[r2SCAN+U] tetragonal Co9Cu2O11 (I-4m2, tetragonal): calculated VBM–CBM gap = 0.0 eV
[r2SCAN] SrMn2O4 (P21/m): net spin moment = 0.0 μB/atom
[PBE] ScS2 (Pa-3): volume per atom = 21 Å3/atom
[PBE] orthorhombic BeH5B (I212121, orthorhombic): net spin moment = 0.0 μB/atom
[r2SCAN] rhombohedral Ni2ZnTeO6 (R3, rhombohedral): volume per atom = 10 Å3/atom
[r2SCAN+U] hexagonal BaMnCO3F2 (P63/m, hexagonal): crystal density = 4.67 g/cm3, decomposition energy (negative if stable) = 7 meV per atom
[r2SCAN] rhombohedral AgPt2Pd (R-3m, rhombohedral): formation energy = 0.0 eV per atom
[HSE06] HfO2 (Pca21): formation energy = -3.6 eV per atom; vs experimental value: HfO2 (monoclinic, P21/c): formation enthalpy = -1113 kJ/mol, or -3.845 eV/atom (298 K)